Computed values

Crystal & Case & Functional & Remark & Result \\
\hline
adsorbate-free Ru(0001) & surface Ru atom (bonded to 9 Ru, and to Ta of the adsorbate; level with the adsorbate-free surface's top heavy atom) beside intact adsorbed Ta(NMe2)5, coverage 0.99 × 10¹⁴ cm⁻² & RPBE ΔSCF on r2SCAN+rVV10 geometries & its lab check passed, but had no case like this; at best metastable, as a reacted form is lower & Ru 3d5/2 BE (vs. E$_F$, one-point calibration to experiment) 279.49 eV; XPS chemical shift of Ru 3d5/2 from the substrate component -0.50 eV \\
clean RuAl(110) slab & surface Ru atom (bonded to 6 Al and 4 Ru, and to 2 F of the adsorbate; 0.1 Å above the adsorbate-free surface's top heavy atom) beside reacted hexafluorobutadiene (split into 3 × F (on Al and Ru) and C4F3 (on Al and Ru)), coverage 1.00 × 10¹⁴ cm⁻² & PBEsol ΔSCF on r2SCAN+rVV10 geometries & its lab check passed, but had no case like this; its calibration, in a metal, may not carry over; other products may be lower & Ru 3d5/2 BE (vs. E$_F$, one-point calibration to experiment) 278.76 eV \\